AlSeF (P-1), at the lattice parameters of AlTeF | HSE06+D3(BJ) | calculated Eg^dir 3.818 eV
GeBi2S4 (I-4m2) | GGA-PBEsol (remark: without LO-TO splitting) | top zone-centre optical mode 218 cm-1
ordered Al0.5Ga0.5PTe2Se2 (P1) | MACE-MPA-0 (machine-learned potential) | cell volume per atom 31.4 Å3/atom
PdHgF6 (R-3) | r²SCAN | compression modulus 37 GPa
Mn4FeNi3 (Pmmm) | SevenNet-0 (machine-learned potential) | shear modulus (VRH average) 47.02 GPa | Hill Young's modulus EH 126.8 GPa | polycrystalline Poisson's ratio ν (Hill average) 0.349 | aggregate compressional wave velocity VP 5.126 km s⁻¹ | transverse sound velocity vt of the polycrystalline aggregate 2.470 km s⁻¹ | elastic Debye temperature θD 359.4 K
SnPb4SeTe4 (I4/mmm) | r²SCAN | cell volume per atom 33.5 Å3/atom
Ba3Mg6Pt3Ag2Au (Fmm2), -1.5% isotropic strain within the (010) plane | HSE12s | calculated band gap 0.00 eV
Rh4Fe (R-3m) | r²SCAN | mean density of states in a window of roughly ±0.2 eV centred on EF 1.212 states/eV per atom | spin polarization near the Fermi level -15.03 % | max. atomic spin moment ms 3.164 Bohr magnetons
V4Ni (Fmmm), 12 GPa | r²SCAN | lattice parameter a 3.039 Å | unit cell dimension b 3.878 Å | c 20.27 Å | mass density 7.299 g cm⁻³ | mean NN distance 2.443 Å | ⟨d⟩ from the Ni site to its 8 NNs 2.447 Å
TiNbC2 (P4/mmm) | r²SCAN | lattice parameter a 3.123 Å | c 4.408 Å | mass density 6.366 g cm⁻³ | mean NN distance 2.204 Å
AsSeBr (P63mc) | PET-OMAD-S+D3(BJ) (machine-learned potential) | E_f -0.40 eV per atom
Cu3Sb4 (C2/m), 7.5 GPa | PET-MAD-S 1.6 (machine-learned potential) (remark: doubtful: it relaxed to a cell whose proportions differ from the given one's by over 8%) | cell volume per atom 19.2 Å3/atom
Hg3Zn3SeTe5 (P3m1) | Stillinger-Weber (force field) | compression modulus 49 GPa
FeCoNi2 (Pmmm) | SevenNet-l3i5 (machine-learned potential) | shear modulus (VRH average) 83.62 GPa | Hill Young's modulus EH 219.3 GPa | polycrystalline Poisson's ratio ν (Hill average) 0.311 | aggregate compressional wave velocity VP 5.907 km s⁻¹ | transverse sound velocity vt of the polycrystalline aggregate 3.092 km s⁻¹ | elastic Debye temperature θD 462.7 K
ordered In0.5Al0.5S0.25Te0.75 (P3m1) | r2SCAN+D3(BJ) | average electron effective mass 0.20 m_0
ordered Hg0.5Mg0.5Te (P3m1) | LDA | cell volume per atom 32.8 Å3/atom
ordered Mg1.5Zn0.5PbS2Se (P1), -0.75% isotropic strain within the (001) plane | HSE | calculated band gap 2.52 eV
SrFeSn3 (I4mm) | PET-OMat-S (machine-learned potential) | elastic tensor component C44 14.92 GPa | polycrystalline Poisson's ratio ν (Hill average) 0.328 | aggregate compressional wave velocity VP 3.579 km s⁻¹ | transverse sound velocity vt of the polycrystalline aggregate 1.812 km s⁻¹ | elastic Debye temperature θD 205.0 K
SrBa4O5 (C2/m) | MACE-MPA-0 (machine-learned potential) (remark: without LO-TO splitting) | top zone-centre optical mode 332 cm-1
Al3N2P (Cmc21) | PET-OMAD-S (machine-learned potential) | cell volume per atom 13.0 Å3/atom
LaAlSiO (P63mc), 2.5 GPa | GGA-PBEsol | average electron effective mass 0.28 m_0
NaAgI6 (P-1), +0.75% isotropic strain within the (001) plane | AM05 (remark: doubtful: it relaxed to a cell whose proportions differ from the given one's by over 8%) | cell volume per atom 40.8 Å3/atom
C15 LaFe2 (Fd-3m) | HSE | cell volume per atom 19.4 Å3/atom
NiWSe4 (P2/c) | PBEsol+U | mean density of states in a window of roughly ±0.4 eV centred on EF 0.631 states/eV per atom
NbNiSi3 (Cmmm), -0.8% [001] uniaxial strain | LDA | mean density of states in a window of roughly ±0.2 eV centred on EF 0.512 states/eV per atom
C2ClNO (P-1) | rev-vdW-DF2 | average electron effective mass 3.49 m_0
CuAgC4N6 (Amm2), +1% isotropic strain within the (001) plane | GGA-PBEsol | calculated band gap 2.20 eV
TiNb3CN3 (R3m), -1.5% isotropic strain within the (10-10) plane | GGA-PBEsol | cell volume per atom 10.2 Å3/atom
TaGeSe2 (P63/mmc) | BEEF-vdW | E_f -0.43 eV per atom
CuAg2In2 (P-3m1) | MACE-MPA-0 (machine-learned potential) | cell volume per atom 20.6 Å3/atom
Li2CuAsS4 (I-42m) | r²SCAN | cell volume per atom 19.2 Å3/atom
TlInSe (C2/m) | r²SCAN | lattice parameter a 13.19 Å | unit cell dimension b 4.244 Å | c 7.815 Å | mass density 7.235 g cm⁻³ | mean NN distance 2.890 Å | conventional unit-cell parameter β 123.3 °